Computed values

RPBE//rev-vdW-DF2 run on reaction Ru(EtCp)2* → Ru(cyclo[C(CHCH3)CHCHCHCH])(EtCp)* + H* on Al-terminated RuAl(100) precovered with 1.2 (EtCp) per nm², surface cell area 1.61 nm² (remark: the layer rearranges into a higher form than its reference, and a lower one may exist; the search may have missed a lower arrangement of the layer; the reactant is unbound in this method, so this means little) finished: activation energy from the adsorbed reactant = 1.87 eV
transition-state theory with Eckart tunneling on ωB97M-V//ωB97X-D3(BJ) run on the gas-phase oxygen transfer WCp2 + N2O → WOCp2 + N2 (remark: this method missed its lab check on rates; spin-contaminated; needs a change of spin, so may be far slower; strong spin-orbit coupling is left out; a far lower saddle may exist) finished: log10 of the high-pressure rate constant k∞ (cm³ molecule⁻¹ s⁻¹) on the singlet potential energy surface at T = 100 °C = -20.8, log10 of the high-pressure rate constant k∞ (cm³ molecule⁻¹ s⁻¹) on the singlet potential energy surface at T = 200 °C = -19.3, log10 of the high-pressure rate constant k∞ (cm³ molecule⁻¹ s⁻¹) on the singlet potential energy surface at T = 300 °C = -18.3, log10 of the high-pressure rate constant k∞ (cm³ molecule⁻¹ s⁻¹) on the singlet potential energy surface at T = 400 °C = -17.5
r²SCAN run on cubic Y2O3 (Ia-3), Sb on Y's site, on the Y site with 6 O neighbours at a mean 2.28 Å, net spin 0 μB at charge -2 and 1 μB at charge -3 (remark: it has rearranged away from the named sites; one charge is never the lowest (negative U); one charge would lose its carrier to a band; such energies were too low in their lab check) finished: vertical photoionization energy for electron emission from charge state -3 = 1.86 eV
TASK on r²SCAN+rVV10 geometries run on short-circuited Pt(111)/wurtzite Al0.67Sc0.33N(0001)/Pt(111) capacitor, 8 cation planes thick, ordered alloy with zigzag chains of the rarer cation, fcc Pt strained to fit the film, abrupt single-domain model, with 1 N removed and 1 O added for each outermost cation at its top interface, at the top electrode (remark: the same calculation in r2SCAN+rVV10 missed its lab check; a band edge is near the Fermi level in r2SCAN+rVV10, so carriers may spill into the film; includes any change in the interface's bonding) finished: electron barrier with polarization pointing away from the electrode minus that with it pointing toward the electrode = 2.15 eV
HSE06 run on HfSiO4 (I41/amd), Fe on Hf's site, charge 0, spin 3, about C1 symmetry, nucleus: Hf with 8 O at 2.07 to 2.29 Å, 3.83 Å from the atom with the most spin (remark: hardly checked against measurements for such a metal; the ground state is unsure; the isotropic part lacks core polarization) finished: hafnium-177 hyperfine interaction tensor eigenvalue closest to zero = -2.65 MHz, ¹⁷⁷Hf A-tensor eigenvalue of intermediate magnitude = -2.88 MHz, ¹⁷⁷Hf HFC principal value Aii (greatest in magnitude) = -3.17 MHz
TASK run on H_i near the a-HfO2/1L-WS2 interface, monolayer WS2, 0.4 Å from interface 2, O CN = 1 at q = +1, Hf CN = 1 at q = -1 (remark: one site in one model; a metastable level in HSE06; the same calculation in HSE06 missed its lab check) finished: (0/-1) charge transition level above the VBM of monolayer WS2 = 1.45 eV
PBEsol run on antipolar orthorhombic (Pbca) Hf0.25Zr0.75O2 with Ca on 3.12% of the cation sites and compensating vacancies on 1.56% of the O sites, stress-free, one quasi-random Zr24Hf7CaO63 cell (remark: not checked against measurements) finished: minimum pseudocubic lattice parameter = 5.019 Å, intermediate pseudocubic lattice constant = 5.087 Å, longest pseudocubic lattice constant = 5.246 Å
optB88-vdW//rev-vdW-DF2 run on the reaction N2O* → N2* + O* on Mo(110) precovered with 2.3 (EtCp) per nm², 1.75 nm² cell (remark: the same calculation in rev-vdW-DF2 missed its lab check on clean surfaces' barriers; an adsorbed state may be short-lived; it may split as it lands) finished: activation energy from the adsorbed reactant = 0.03 eV